At the transition-state theory on optB88-vdW//r2SCAN+rVV10 level, the reaction [C4H12NSi]* + Mo(cht)(CO)3 → [C4H12NSi]Mo(cht)(CO)2* + CO (Mo(cht)(CO)3 = tricarbonyl(cycloheptatriene)molybdenum) at a full inhibitor layer of bis(dimethylamino)dimethylsilane (bound by SiMe2(NMe2)2 + H* → SiC4H12N* + C2H7N; 2.1 per nm²) on amorphous SiO2 film surface with an areal OH density of 4.1/nm² (1.45 nm² slab cell, gas phase at 10 Pa) (remark: not checked against measurements; from a constrained structure, not a true saddle; one patch of a glass that a learned potential made; the reference layer relaxed to a lower form; the slab has a lower form; with estimated vibrations) shows a Arrhenius activation energy of the reaction from the adsorbed state (250 °C) of 1.61 eV, a log10 of the rate constant of the reaction from the adsorbed state in s⁻¹ (250 °C) of -3.0, a log10 of the reverse rate constant in s⁻¹ (250 °C) of 10.0 and a log10 of the reaction probability per collision (250 °C) of -11.5.
According to HISS, a single H2O inserted as an intact molecule or an OH pair into an a-InGaZnO4 model cooled at 270 K/ps (at a site beside a void where it rests at charge 0 as two hydroxyls, with O bonded to Ga at 1.91 Å, In at 2.22 Å, Zn at 2.35 Å, and O bonded to Zn at 2.00 Å, Zn at 2.06 Å, In at 2.25 Å, Fermi level at the conduction band minimum, against water vapour) (remark: a learned potential made the glass; not checked against measurements, and a related check on crystals missed; without dispersion; one site in one model; includes a lasting rearrangement of the glass) has a formation energy (charge 0) of -1.80 eV.
According to DFT (r2SCAN), one impact of a neutral 15 eV Ar atom on fluorinated monoclinic HfO2(-111), with 18.3 F per nm² (incident along the normal, on a line that passes 1.14 Å from F 1.0 Å above the top and 1.30 Å from Hf 0.5 Å below the top, slab at 0 K, at the moment of the greatest force on the projectile) (remark: not checked against measurements; one trajectory, not a mean) has a potential energy (relative to the slab at rest and the projectile far away) of 3.84 eV.